Task: estimate the GGA-PBE result for the (001) surface of PtPdTe4 (space group P21/c) (10.0 Å film) (remark: doubtful: it includes the strain energy of another functional's geometry).
Answer: specific surface energy 0.18 J m-2

Q: What does vdW-DF-cx give for the (100) surface plane of titanium(IV) oxide(B) (5.8 Å film) (remark: doubtful: it includes the strain energy of another functional's geometry)?
A: The specific surface energy is 1.74 J m-2.
In experiments on TiO2 (rutile, P42/mnm), the mean surface energy is 2.2 J/m² (calorimetry).

Task: estimate the PET-OMat-S (machine-learned potential) result for the (0001) surface of corundum-type V2O3 (space group R-3c) (7.2 Å film).
Answer: specific surface energy 1.32 J m-2

Q: What does MACE-MPA-0+D3(BJ) (machine-learned potential) give for the (11-20) surface of ferroelectric LiTaO3 (space group R3c) (5.2 Å film)?
A: The specific surface energy is 1.32 J m-2.

Q: What does r²SCAN give for the body-centered tetragonal indium metal (100) surface (13.4 Å film)?
A: The specific surface energy is 0.41 J m-2.
As measured, In (I4/mmm) has a mean surface energy of 0.63 J/m² (generally measured just below the melting point).

Q: What does PET-OMat-S (machine-learned potential) give for the PdNiSi2 (010) surface (space group P2_1/m) (6.8 Å film)?
A: The specific surface energy is 1.40 J m-2.

Task: estimate the GGA-PBEsol result for the ordered Ge0.5Si0.5O2 (110) surface (space group I4_1md) (4.3 Å film).
Answer: specific surface energy 1.05 J m-2

Q: What does PET-MAD-S 1.6 (machine-learned potential) give for the Al4As3F3 (010) surface (space group Cm) (5.9 Å film)?
A: The specific surface energy is 0.62 J m-2.

Task: estimate the MACE-MPA-0 (machine-learned potential) result for the PbSnSe2 (11-20) surface (space group R-3m) (4.3 Å film).
Answer: specific surface energy 0.13 J m-2

Q: What does GGA-PBEsol give for the MoNi (001) surface (space group P4/nmm) (10.9 Å film) (remark: doubtful: it includes the strain energy of another functional's geometry)?
A: The specific surface energy is 3.93 J m-2.

Q: What does SCAN give for the baddeleyite-type TaNO (001) surface (7.6 Å film) (remark: doubtful: it includes the strain energy of another functional's geometry)?
A: The specific surface energy is 1.73 J m-2.

Task: estimate the PET-MAD-S 1.6 (machine-learned potential) result for the HfZr2CN2 (010) surface (space group Imm2) (6.9 Å film).
Answer: specific surface energy 1.67 J m-2